Computed values

Hf2CoCuGe2 (P3m1), (11-20) facet, 6.1 Å thick layer; PET-OMat-S (machine-learned potential); surface formation energy 1.8 J m⁻²
YLuS3 (Cmcm), (110) facet, 10.7 Å thick layer; r2SCAN+rVV10; electron affinity χ 4.4 eV
Hf6AuAs2 (P-62m), (10-10) facet, 12.8 Å thick layer; GGA-PBEsol; calculated VBM–CBM gap 0.0 eV
ordered GaP0.5Sb0.5 (Cm), (010) facet, 4.1 Å thick layer; MACE-MPA-0+D3(BJ) (machine-learned potential); surface formation energy 0.7 J m⁻²
Zr2Co3Si4 (Cmce); GGA-PBEsol; minimum optical phonon frequency ω_min at the Γ point (imaginary modes negative) 31.90 cm-1
PtPd8Sn2, film, in (001) orientation,, ca. 12 Å thick, in the ordered crystal's own setting; GGA-PBEsol; unit-cell parameter a 4.078 Å; b lattice parameter 7.314 Å; mean distance to the closest neighbouring atom 2.667 Å; thickness d from the bottommost to the topmost atom 10.13 Å
MnRhSb (F-43m), Si_Sb defect, sublattice concentration 1/8; PBEsol+DMFT; largest lasting magnetic moment of any d shell in the paramagnetic regime 3.901 Bohr magnetons; instantaneous d-shell moment (maximum over sites) 3.996 Bohr magnetons
Bi8Te3 (R-3m); HSE; calculated energy gap between occupied and unoccupied states 0.023 eV
Ti3Si (Cmcm), As_Si defect, sublattice concentration 1/8; OFR2 (remark: doubtful: the cells may differ in a second way, such as a distortion that only some of them made, so their differences needn't come from the stated change); average DOS within approximately ±0.4 eV of the Fermi level 1.008 states/eV per atom
MoCo3Ge4 (R3); GGA-PBEsol; net magnetic moment μ 0.0 μB/atom
Hf2PtSe3Te3, 2D sheet; HISS+SOC; electron affinity χ 4.4 eV
TiPt3Se8 (P-3m1), F_i (q = 0) defect, periodic cell with 36 atoms; r2SCAN+D3(BJ); average DOS within approximately ±0.4 eV of the Fermi level 0.161 states/eV per atom
Ta4NbC4 (I4/m), (001) facet, 8.9 Å thick layer; HISS+SOC; work function 3.7 eV
Ca2LaAg2Al7 (R-3m); r²SCAN; average DOS within approximately ±0.4 eV of the Fermi level 0.383 states/eV per atom; energy relative to the composition-weighted average of Ca3Ag2Al7 and La3Ag2Al7 in their R-3m forms 0.279 meV/atom
ordered ZnS0.2Se0.4Te0.4 (I-4m2), (100) facet, 4.1 Å thick layer; r2SCAN+D4; electron affinity χ 3.2 eV
Ta2MoSi2 (P4/mbm), (100) facet, 9.8 Å thick layer; MACE-MPA-0 (machine-learned potential); surface formation energy 2.6 J m⁻²